1. In2GaAlAs4 (R3m): DFT-PBEsol lowest optical phonon at the zone centre (negative if imaginary) 36.92 cm⁻¹
2. PtTe (R-3m): optB88-vdW lowest optical phonon at the zone centre (negative if imaginary) 84.80 cm⁻¹